Computed values

r²SCAN on HSE06 geometries predicts that a Rh dopant on a Hf site (Rh(Hf)) in monoclinic hafnia (space group P21/c) (charge -2, spin 1/2, about C1 symmetry, nucleus: O with 2 Hf at 2.00 to 2.09 Å and 1 Rh at 2.12 Å, 2.12 Å from the atom with the most spin) (remark: in a test radical the isotropic part was over 25% off the all-electron value) has an isotropic ¹⁷O hyperfine constant A_iso of -20.4 MHz and a uniaxial hyperfine constant b of the oxygen-17 nucleus (A∥ = a + 2b) of -2.00 MHz.
rev-vdW-DF2 on r²SCAN+rVV10 geometries gives Zr adatom on free-standing 1L 1H-WS2 with one top-face S atom exchanged for O (remark: the same calculation in r2SCAN+rVV10 missed its lab check) an energy of the transition state for crossing the sheet, with the free atom as zero of 0.12 eV and an energy relative to an adatom on the pristine sheet at the transition state for passing through of 2.62 eV.
ωB97M-V//ωB97X-D3(BJ) gives the gas-phase protolysis SiF3OCH3 + CH3OH → SiF2(OCH3)2 + HF (remark: this method missed its lab check on activation energies) a 298 K activation enthalpy for the singlet channel measured from the separated-reactant asymptote of 73.9 kJ/mol.
r²SCAN+rVV10 gives the reaction O-H* + Sn(NMe2)4 → O-Sn(NMe2)3* + HNMe2 (first ligand exchange) on Si(100)-(2×1), with one OH and one H on each dimer, and every OH on the same side of the row (1.18 nm² cell) a Sn-O bond length of the newly formed bond in the product of 1.96 Å.
rev-vdW-DF2 predicts that CH3CH2O adsorbed on Mo(110) precovered with 2.3 (EtCp) per nm² (1.75 nm² cell) has a shortest O–Mo bond length between adsorbate and surface of 2.16 Å, an intramolecular C–H bond length of the adsorbed species of 1.10 Å, a C–C bond distance in the adsorbate of 1.51 Å and an intramolecular C–O bond length of the adsorbed species of 1.45 Å.
r²SCAN+rVV10 predicts that the reaction In-O + H2S → In-SH + H-O of one molecule with one In-O bond in amorphous In2O3 (at one 2.1 Å bond picked as typical, with the attacked In bonded to 5 O, and the leaving O to 4 In at angles of 99°, 106° and 126° to the bond) (remark: barely checked against measurements; a learned potential made the glass; other bonds change too; probably about 0.2 eV too low, to judge by coupled cluster on molecules; the search is unsure in glasses with a metal; includes a lasting rearrangement of the glass) has an ETS (vs. free gas + empty glass) of 3.87 eV.
r²SCAN+rVV10 gives the band of the symmetric Si-C stretch of CH3 bonded to Si (mixed with the Al-O stretch of O bonded to three Al and Si; one mode per cell) at the reacting site after the step SiMe3Cl → SiMe3* + Cl* on bare α-Al2O3(0001) (1.4 nm² cell) (remark: other bonds also changed, which the equation doesn't show; the product may have lower forms) a d_avg of the bonds involved in the stretching mode of 1.884 Å and an axial component of the bond's Cartesian interatomic force constant of 13.7 eV/Å².
r²SCAN+rVV10 gives the band of the antisymmetric C-H stretch of CH3 bonded to Si (6 modes per cell) at the reacting site after the step SiMe3(NMe2) → SiMe3* + NMe2* on bare monoclinic ZrO2(-111) (1.3 nm² cell) (remark: the product may have lower forms) a d_avg of the bonds involved in the stretching mode of 1.095 Å and an axial component of the bond's Cartesian interatomic force constant of 29.9 eV/Å².
HSE06 hybrid DFT gives an O vacancy near the interface of orthorhombic HfO2(100) on amorphous SiO2 (interface 1 + 0.3 Å into o-HfO2, 2 hafnium + 1 silicon neighbours) (remark: one site in one model; a metastable level; includes a wider rearrangement of the stack; this method missed its lab check; includes rebonding) an unrelaxed +1 → 0 transition level above the valence band of orthorhombic HfO2 of 5.64 eV, an energy gained by relaxing the defect in charge state 0 from the geometry of charge state +1 of 2.78 eV, an unrelaxed 0 → +1 transition level above the valence band of orthorhombic HfO2 of 0.64 eV, an energy gained by relaxing the defect in charge state +1 from the geometry of charge state 0 of 2.22 eV and a mass-weighted distortion ΔQ (+1/0) of 14.5 amu^½ Å.
RPBE//r²SCAN+rVV10 gives the reaction Ni* + 2 Cl* + 2 HBr(g) → NiBr2(g) + 2 HCl(g) at the added Ni atom (originally bonded to 4 Cl) on NiCl2(10-14) with one added NiCl2 unit (1.44 nm² cell) (remark: r2SCAN+rVV10 missed its lab check on which materials etch; its electronic state is in doubt) an energy change of the overall reaction per etched atom of -0.12 eV.
r²SCAN on HSE06 geometries gives a native O interstitial paired with a S dopant on an O site (O(i)–S(O)) in α-quartz silica (space group P3221) (charge -1, spin 1/2, about C1 symmetry, nucleus: S with 1 Si at 2.09 Å and 1 O at 2.40 Å, part of the defect and with the most spin) (remark: this charge is never the stable one; the isotropic part lacks core polarization) an A_iso(³³S) of 36.7 MHz and a dipolar part T of the ³³S hyperfine tensor (A∥ = A_iso + 2T) of 74.6 MHz.
LAK on r²SCAN geometries predicts that an O atom (bonded to 2 Ga and 1 Zn; 3.32 Å from the defect) at an O vacancy holding one H (charge +1; as H on metal; the missing O was bonded to 1 In, 2 Ga and 1 Zn; nearest metals Ga at 1.8 Å, Zn at 2.2 Å, In at 2.4 Å, Ga at 3.1 Å and Zn at 3.5 Å) in amorphous indium gallium zinc oxide with an atomic ratio of In:Ga:Zn = 2:3:1 (remark: such values missed their lab check; a learned potential made the glass; includes a lasting rearrangement of the glass) has a ¹⁷O QCC (C_Q) of 5.84 MHz.
HSE06 on r²SCAN geometries gives an In atom (with a share of the trapped electrons; neighbours O at 2.14, 2.20, 2.20 and 2.25 Å; nearest metal In at 3.13 Å; 1.84 Å from the defect) at an O vacancy (charge 0; the missing O was bonded to 4 In; nearest metals In at 1.8 Å, In at 1.9 Å, In at 2.4 Å, In at 2.5 Å and Ga at 3.5 Å) in a-InGaO (In:Ga = 2:1) (remark: such values missed their lab check, which had only other elements; a learned potential made the glass) a C_Q(¹¹⁵In) of 174 MHz and a ηQ of 0.77.
DFT (PBEsol) predicts that the band of the bend of CH bonded to two C and Rh (mixed with the in-plane vibration of H bonded to three Rh; the 6th highest in wavenumber of 6 such; 5 modes per cell) at the reacting site before the step C5H5* + H* → CpH (earlier: CpH dissociates at a bond to H) on clean (111) surface of rhodium (supercell cross-section 1.0 nm²) (remark: such values missed their lab check in r2SCAN+rVV10) has an intensity-weighted band centre (harmonic) of 782 1/cm.
ωB97M-V/SMD//B3LYP-D4 with no outer waters and a literature proton hydration energy predicts that the aqueous equilibrium [Ta(H3SiO4)2(OH)3(H2O)] ⇌ [Ta(H3SiO4)2(OH)4]⁻ + H⁺ (ligand, in any protonation state: silicate) (remark: this method missed its lab check; the method's mean absolute error on like measurements is 4.1 log units) has an ionisation constant pKa at 25 °C of 1.5 and a standard reaction Gibbs energy at 25 °C of 8.7 kJ/mol.
r²SCAN+rVV10 predicts that the reaction AlMe2(OiPr) → AlMe(OiPr)* + Me* (dissociative adsorption) on unpassivated a-InGaZnO4 surface (slab area 1.16 nm² per cell) (remark: one patch of a glass that a learned potential made; charges from the smooth valence density) has an atoms-in-molecules (Bader) charge on the reacting zinc in the activated complex of 1.19 e, an atoms-in-molecules (Bader) charge on the reacting oxygen in the activated complex of -1.43 e, an atoms-in-molecules (Bader) charge on the reacting aluminum in the activated complex of 2.37 e and an atoms-in-molecules (Bader) charge on the reacting carbon in the activated complex of -0.66 e.
rev-vdW-DF2 predicts that an ordered monolayer of the carboxylic acid C7H6O2 (R-COOH → RCOO* + H*, R = phenyl, H* on a surface anion) on clean GaN(10-10) (coverage 3.04 molecules nm⁻², 1 per surface cell) (remark: this kind of calculation missed its lab check) has a SAM thickness (uncoated surface's top atom to molecules' top atom, H atoms excluded) of 5.1 Å.
DFT-LDA gives polar orthorhombic (Pca21) HfO2 with Mg on 3.12% of the cation sites and Ta on 6.25% of the cation sites (fully relaxed, single Hf29Ta2MgO64 SQS) a tr(ε^S)/3 (static, relative) of 21.5, a static dielectric tensor component ε11 at fixed strain, with 1 along the long axis a of 19.4, a static dielectric constant along b at fixed strain of 23.9 and a static dielectric constant parallel to the polarization axis c at constant strain of 21.3.
r²SCAN+rVV10 predicts that an isolated Ni adatom at the B-type step (triangular microfacet) on Au(111) (remark: the adatom is metastable, as it's lower once it enters or rearranges the surface) has a nearest-neighbour distance to Au at the foot of the step of 2.45 Å, a Bader partial charge at the base of the step of 0.43 e and an absolute value of the Hirshfeld magnetic moment at the step's foot of 1.01 Bohr magnetons.
PBEsol ΔSCF on HSE06 geometries gives a Ge atom (bonded to 4 Ge at 2.45 to 2.46 Å; 8.4 Å into the Ge from the interface) in a stack of GeO2/Ge(001) (remark: atoms' shifts narrowly missed their lab check; one small model of the interface) a Ge 2p BE shift (reference: mean Ge⁰ peak position inside the Ge layer) of 0.01 eV, an initial-state component of the Ge 2p chemical shift from the mean peak position inside the germanium of 0.01 eV and a Ge 2p final-state shift vs. the mean BE inside the Ge layer of 0.00 eV.
PBEsol ΔSCF on r²SCAN+rVV10 geometries predicts that a C atom (in CH3; bonded to 3 H, and to Ti of the surface) of the adsorbed product of the step AlMe3 → AlMe2* + Me* on bare rutile TiO2(110) (coverage 0.87 per nm²) (remark: not checked against measurements; the product may have lower forms) has a ΔBE(C 1s) vs. C bonded to 3 H and Al in AlMe3(g) of -1.19 eV.
r²SCAN on HSE06 geometries gives a Sn dopant on a Zn site paired with a Mg dopant on a Zn site (Sn(Zn)–Mg(Zn)) in wurtzite zinc oxide (space group P63mc) (charge +1, spin 1/2, about Cs symmetry, nucleus: O with 1 Sn at 2.02 Å and 3 Zn at 2.04 to 2.05 Å, 2.02 Å from the atom with the most spin, mean of 2 alike) (remark: probably depends on the cell's size) a nuclear quadrupole coupling constant of ¹⁷O of -2.84 MHz and an atomic spin population (Voronoi partitioning) of 0.065 electrons.
DFT (PBEsol) gives m-phase HfO2 (P21/c) containing lanthanum at 12.5% and molybdenum at 6.25% of all cations (fully relaxed, single Hf26La4Mo2O64 SQS) (remark: not checked against measurements; the monoclinic phase is strongly distorted) an average ion-clamped dielectric constant ε∞ of 5.16.
r²SCAN+rVV10 predicts that ZrCl4 adsorbed on GaAs(100)-(2×2), ending in As dimers with one H each (molecular adsorption, coverage 0.78 nm⁻²) has a Bader charge on the adsorbate (net, positive for electron loss) of -0.23 e and a vacuum energy level shift on adsorption of 0.73 eV.
DFT-LDA predicts that a CuInP2S6-type monolayer of AgLaP2S6 (downward dipole, relaxed starting from a polar structure) (remark: the same calculation in r2SCAN+rVV10 missed its lab check) has an upward off-centering of the mobile cation from the layer center of 0.920 Å.
HSE06 on r²SCAN+rVV10 geometries gives beryllium-doped ZnO, hexagonal BN-like polymorph with planarity enforced, 25% cation-site doping (εxx = εyy = -1% referred to the wurtzite phase's (0001) plane, one SQS realization, Zn36Be12O48) (remark: this method missed its lab check) a computed band gap (counting any defect levels) of 3.44 eV.
PBEsol on HSE06 geometries gives a Tc dopant on a Si site (Tc(Si)) in 4H-silicon carbide (4H polytype, charge +1, spin 1, on the quasi-cubic site of Si, about C3v symmetry, nucleus: Si with 4 C at 1.87 to 1.91 Å, 3.09 Å from the atom with the most spin, mean of 3 alike) (remark: the isotropic part lacks core polarization) an isotropic hyperfine constant a(²⁹Si) of -24.9 MHz and a b(²⁹Si) (A∥ = a + 2b) of -2.26 MHz.
HSE06 on r²SCAN+rVV10 geometries predicts that tetragonal P42/nmc HfO2 with Mg substituting 6.25% of the cation sites and charge-compensating vacancies on 3.12% of the O sites (coherent with the (111) plane of the polar phase at +2% biaxial strain, in its own most stable orientation, one SQS supercell (Hf30Mg2O62)) (remark: the same calculation in r2SCAN+rVV10 missed its lab check; the tetragonal cell is distorted, and is tetragonal only on average) has a ΔE vs. polar Pca21 film of 2.9 meV per formula unit.
r²SCAN+rVV10//rev-vdW-DF2 predicts that Si3H8(ad) → SiH3SiH2SiH2(ad) + H(ad) on Ni/Si-terminated NiSi(111) precovered with 6.9 × 10¹⁴ Cl atoms/cm² (cell cross-section 1.16 nm^2) (remark: the same calculation in rev-vdW-DF2 missed its lab check on clean surfaces' barriers; any barrier to entering the layer is left out) has an apparent activation energy relative to the gas-phase reactant of -0.37 eV.
transition-state theory with Eckart tunneling on ωB97M-V//ωB97X-D3(BJ) gives the gas-phase ligand exchange SiCl3CH2CH3 + Zn(C2H5)2 → SiCl2(CH2CH3)2 + Zn(C2H5)Cl (remark: not checked against measurements) a base-10 logarithm of the high-pressure-limit probability of reaction per collision at 100 °C of -20.2, a base-10 logarithm of the high-pressure-limit probability of reaction per collision at 200 °C of -17.4, a base-10 logarithm of the high-pressure-limit probability of reaction per collision at 300 °C of -15.6 and a base-10 logarithm of the high-pressure-limit probability of reaction per collision at 400 °C of -14.3.
rev-vdW-DF2 predicts that ScI3 adsorbed on Al/Sc-terminated Al3Sc(111) precovered with 16.4 Al per nm² (1.16 nm² cell) (remark: this method missed its lab check on clean surfaces; the surface itself rearranges) has an adsorbate binding energy (negative = attractive) of -3.23 eV and a change in adsorption energy relative to the clean surface (positive = weaker binding) of 0.37 eV.
r²SCAN+rVV10 gives the reaction Ga(CH3)2* → GaCH3* + CH3(g) (desorption of a radical) at a surface As atom on otherwise bare InAs(110) (periodic surface cell, 1.57 nm²) (remark: not checked against measurements; includes a rearrangement of the surface) a desorption reaction energy of 2.84 eV.